Within r2SCAN meta-GGA, CaGa2Al4 in P42/mnm is found to have a bare plasma frequency ωpl of 5.33 eV, an rms Fermi velocity ⟨v_F²⟩^(1/2) of 9.81 ×10⁵ m/s, a ρ·λ of 18.0 ×10⁻¹⁶ Ω m², an ωp,min of 4.74 eV, a Drude plasma energy (maximum over directions) of 6.34 eV and a resistivity–mean free path product along the best axis of 12.5 ×10⁻¹⁶ Ω m².
Within r2SCAN meta-GGA, ordered Ta₁.₅Nb₀.₅S₃ in P6₃22 is found to have a calculated minimum direct band gap of 0.42 eV and a calculated electronic band gap Eg with SOC included of 0.18 eV.